HSE06 gives a substitutional Ag impurity at the Cu site in SrAu₄CuGa₂ (space group #166) (substitution level 1/4) an average DOS within approximately ±0.4 eV of the Fermi level of 0.311 states/eV per atom.

MS-PBEl gives Pt5NiGeSi2 (space group C2) an average DOS within approximately ±0.4 eV of the Fermi level of 0.323 states/eV per atom.

r2SCAN gives InGa₃N₄ (space group #160) an a-axis length of 3.269 Å and a c-axis length of 32.28 Å.

WC gives a substitutional As impurity at the Te site (5-fold site) in a sheet of InSbTe₂ (substitution level 1/16) an average DOS within approximately ±0.4 eV of the Fermi level of 0.328 states/eV per atom.

r2SCAN gives a Ga₄AlAs₄Sb(112̄0) slab (space group #160) (slab thickness = 4.1 Å) an EA of 3.6 eV.

HSE06 predicts that a substitutional In impurity at the Sn site (site 2 of 3) in Pd₅Sn₇ (space group #107) (substitution level 1/21) has an average DOS within approximately ±0.4 eV of the Fermi level of 0.282 states/eV per atom.

PBEsol gives Mg₃Lu₄Co₂ (space group #10) an enthalpy of formation of -0.2 eV/atom.

OFR2 gives a neutral vacant Mg site (next to 8 Mg) in Mg₅Sc₃ (space group #139) (32-atom simulation cell, Mg-rich chemical potentials) (remark: doubtful: it includes the strain energy of another functional's geometry) a formation energy E_f of 1.5 eV.

PBEsol gives the neutral O interstitial in ScPd₅In₄ (space group #123) (relative to the pure elements, supercell of 40 atoms) a formation energy E_f of -3.5 eV.

LDA predicts that the neutral H interstitial in Zr₄C₃Si (space group #194) (relative to the pure elements, supercell of 64 atoms) (remark: doubtful: it includes the strain energy of another functional's geometry) has a formation energy E_f of -0.2 eV.

MS0 predicts that a substitutional Cu impurity at the Cr site (8-fold site) in Cr₃Au₅ (space group #65) (16.7% Cu-doped) (remark: not the ground state) has an average DOS within approximately ±0.4 eV of the Fermi level of 0.529 states/eV per atom, a spin polarization P close to the Fermi level of 35.64 %, a total magnetization of the cell of 21.19 μB and a maximum site-projected spin moment of 3.830 μB.

r²SCAN+D3(BJ) gives FrVTe2 (space group C2/c) (remark: doubtful: the gap is so narrow that the bands may be crossed or inverted) a calculated electronic band gap of 0.1 eV.

HSE06 gives Ba₆PtNi (space group #163) (remark: doubtful: it includes the strain energy of another functional's geometry) an enthalpy of formation of -0.3 eV/atom.

r2SCAN predicts that a neutral Al vacancy in PtCu2Al (space group P4/mmm) (32-atom cell) has an average outward displacement of the defect's nearest neighbors of -0.026 Å and a largest displacement of a host atom of 0.044 Å.

HSEsol gives SnSb₂Te₄ (space group #166) a calculated maximum bandgap in the neighbourhood of the Fermi energy of 0.489 eV and a calculated HOMO-LUMO energy gap ΔE_HL of 0.489 eV.

r2SCAN gives Co substituting for Fe in a sheet of YFeF6 (16.7% Co) an EA of 7.3 eV.

SCAN+rVV10 predicts that a two-dimensional (2D) nanosheet of Mg₂SeI₂ (space group #164) (3L) has a cleaving energy of 0.2 J/m2.

HSE06 gives the (010) surface of Y4ZnGa3 (space group Imm2) (6.4 Å film) a calculated electronic band gap of 0.0 eV.

SG4 predicts that a substitutional Ta impurity at the Ti site (site 1 of 4) in Ti₅Mo₃ (space group #25) (substitution level 1/20) has an average DOS within approximately ±0.4 eV of the Fermi level of 1.434 states/eV per atom.

HSE06 predicts that BaSiTe₃ (space group #2) has a calculated electronic band gap of 1.8 eV.

r²SCAN+SOC gives an Y₂Rh₂Zn(010) slab (space group #15) (slab thickness = 10.6 Å) (remark: doubtful: it includes the strain energy of another functional's geometry) a surface energy σ of 1.5 J/m2.

rev-vdW-DF2 predicts that a neutral Ta-on-Zr antisite in ZrTa2N4 (space group Cmcm) (42-atom cell) has an average DOS within approximately ±0.4 eV of the Fermi level of 0.323 states/eV per atom.

HSE06 predicts that the (11-20) surface of YPtP (space group P-6m2) (12.2 Å film) has a calculated electronic band gap of 0.0 eV.

PBEsol predicts that the neutral N interstitial in Y₆PSe₃S₂ (space group #12) (36-atom supercell) has an average DOS within approximately ±0.4 eV of the Fermi level of 0.324 states/eV per atom.

PET-MAD-S 1.6 (machine-learned potential) predicts that a Li₂PtAl(110) slab (space group #216) (slab thickness = 8.5 Å) has a surface energy σ of 1.1 J/m2.

PBEsol gives a substitutional Ti impurity at the vanadium site in VCrB₂ (space group #38) (substitution level 1/7) an average DOS within approximately ±0.4 eV of the Fermi level of 0.510 states/eV per atom.

HSE06 gives a (100)-oriented film of ZrMo₄ (thickness ≈ 7 Å, indexed as {210} in the underlying cubic cell, Cr substituted for the outermost Mo) (remark: doubtful) an average DOS within approximately ±0.2 eV of the Fermi level of 0.694 states/eV per atom.

r2SCAN predicts that Zn substituting for Cu in Ni3CuAl6 (space group P3m1) (1 in 4) has an energy of substitution of 0.7 eV.

BEEF-vdW gives a substitutional Ge impurity at the As site (site 1 of 5) in In₇As₅Sb₂ (space group #8) (substitution level 1/15) an energy of substitution of 1.0 eV.

r2SCAN predicts that a neutral vacant O site (2-fold site) in CaP₂O₄H₄ (space group #15) (relative to the pure elements, supercell of 44 atoms) (remark: doubtful: it includes the strain energy of another functional's geometry) has a formation energy E_f of 4.3 eV.

r2SCAN predicts that ScTi3In3 (space group P63/m) has an a-axis length of 8.257 Å, a c-axis length of 4.726 Å, a theoretical density of 6.344 g/cc, an average nearest-neighbour interatomic distance of 2.825 Å and a separation of the closest pair of atoms of 2.789 Å.

vdW-DF3-opt1 predicts that MoP (space group P3m1) has an average DOS within approximately ±0.4 eV of the Fermi level of 0.411 states/eV per atom.